- interstitial H at the interface between SiO2 and Si0.5Ge0.5(001) strained to the Si lattice, 8.4 Å into the Si0.5Ge0.5 from interface 1, bonded to 1 Ge + 1 Si at charge +1, bonded to 1 Si at charge -1: DFT-HSE06 (remark: one site in one model; this method missed its lab check) E(+1/-1) − E_V, with E_V of Si0.5Ge0.5 0.23 eV, E_CBM(Si0.5Ge0.5) − ε(+1/-1) 0.50 eV, +1/-1 CTL referenced to the VBM of amorphous SiO2 4.20 eV, CTL (+1/-1) depth below the a-SiO2 CBM 3.27 eV
- H interstitial at the interface of coherently strained Si0.5Ge0.5 on Si(001), 4.2 Å into the Si0.5Ge0.5 from interface 1, bonded to 2 Si at charge +1, bonded to 1 Si at charge -1: HISS (remark: one site in one model; a metastable level in HSE06; the same calculation in HSE06 missed its lab check) E(+1/0) − E_V, with E_V of Si0.5Ge0.5 0.68 eV, E(0/-1) − E_V, with E_V of Si0.5Ge0.5 0.30 eV
- a Si dangling bond (backed by one Ge, one O and one Si) near the interface of HfO2/SiO2 on Si0.5Ge0.5(001) strained to Si, 0.4 Å into the Si0.5Ge0.5 from interface 4, the lower (001) face of Si0.5Ge0.5 against SiO2: DFT-HSE06 (remark: one site in one model; this method failed its lab check on Si and SiC) E(0/-1) − E_V, with E_V of Si0.5Ge0.5 0.51 eV, E_CBM(Si0.5Ge0.5) − ε(0/-1) 0.23 eV, 0/-1 CTL referenced to the VBM of amorphous HfO2 4.24 eV, CTL (0/-1) depth below the a-HfO2 CBM 1.31 eV, 0/-1 CTL referenced to the VBM of amorphous SiO2 4.80 eV, CTL (0/-1) depth below the a-SiO2 CBM 2.68 eV